## C2/m β-Ga₂O₃ with 8.33% Ce-for-Ga substitution (3.2×10²¹ dopants per cm³), periodically repeated neutral dopants, site with 6 O neighbors, r2SCAN lattice constants of the pristine host, no SOC
r2SCAN meta-GGA results
remark: not checked against measurements; dopant states pin the Fermi level, so the carrier count is an estimate
mean energy of the lowest majority-spin Ce f level in the conduction band (above the valence band edge): 3.91 eV
bottom of the lowest majority-spin Ce f level in the conduction band (above the valence band edge): 3.79 eV
top of the lowest majority-spin Ce f level in the conduction band (above the valence band edge): 3.92 eV
filling of the lowest majority-spin Ce f level in the conduction band: 88 %
share on Ce of the lowest majority-spin Ce f level in the conduction band: 97 %

## β-Ga2O3 (C2/m) with Ce on 4.17% of the Ga sites (1.6×10²¹ cm⁻³), periodic array of neutral dopants, site beside 6 O, at the undoped r2SCAN lattice, site symmetry m, no spin-orbit coupling
r2SCAN meta-GGA results
remark: not checked against measurements; dopant states pin the Fermi level, so the carrier count is an estimate
mean energy of the lowest majority-spin Ce f level in the conduction band (above the valence band edge): 3.68 eV
bottom of the lowest majority-spin Ce f level in the conduction band (above the valence band edge): 3.67 eV
top of the lowest majority-spin Ce f level in the conduction band (above the valence band edge): 3.68 eV
filling of the lowest majority-spin Ce f level in the conduction band: 81 %
share on Ce of the lowest majority-spin Ce f level in the conduction band: 98 %

## Ce-doped InGaZnO₄ (R3m, 11.1% of Ga sites substituted, 1.4×10²¹ cm⁻³), gallium and zinc occupying different crystal layers, neutral dopant superlattice, r2SCAN cell parameters of the undoped host, SOC excluded
LAK on r²SCAN geometries results
remark: not checked against measurements; dopant states pin the Fermi level, so the carrier count is an estimate
mean energy of the lowest majority-spin Ce f level in the conduction band (above the valence band edge): 2.60 eV
bottom of the lowest majority-spin Ce f level in the conduction band (above the valence band edge): 2.50 eV
top of the lowest majority-spin Ce f level in the conduction band (above the valence band edge): 2.65 eV
filling of the lowest majority-spin Ce f level in the conduction band: 95 %
share on Ce of the lowest majority-spin Ce f level in the conduction band: 86 %

## Ce-doped InGaZnO₄ (R3m, 25% of Ga sites substituted, 3.1×10²¹ cm⁻³), gallium and zinc occupying different crystal layers, neutral dopant superlattice, r2SCAN cell parameters of the undoped host, SOC excluded
LAK on r²SCAN geometries results
remark: not checked against measurements; dopant states pin the Fermi level, so the carrier count is an estimate
mean energy of the lowest majority-spin Ce f level in the conduction band (above the valence band edge): 2.68 eV
bottom of the lowest majority-spin Ce f level in the conduction band (above the valence band edge): 2.02 eV
top of the lowest majority-spin Ce f level in the conduction band (above the valence band edge): 2.80 eV
filling of the lowest majority-spin Ce f level in the conduction band: 91 %
share on Ce of the lowest majority-spin Ce f level in the conduction band: 86 %